Simulation summary

Calculations on a film of tetragonal ZrSiO4(110) on orthorhombic Cu3AsS4(110) with r2SCAN+rVV10 yield a W_sep of 0.412 J m-2, a shortest nearest-neighbour distance across the interface of 2.04 Å and a potential step due to the interface dipole of 0.152 eV.
With r2SCAN+rVV10, we obtain for a film of hexagonal Ti2AlC(0001) on orthorhombic Ag2BaSnSe4(010) a shortest nearest-neighbour distance across the interface of 2.52 Å and a potential step due to the interface dipole of -0.188 eV.
With r2SCAN meta-GGA, we obtain for double perovskite Ba2ScTaO6 a cell volume per atom of 14.0 Å³ per atom.
Calculations on GaAl2N3 (space group Cm) with derived from HSE06 and from an estimate of the branch point (r2SCAN+rVV10) yield a shifted CNL position E_CNL − EC of -1.827 eV.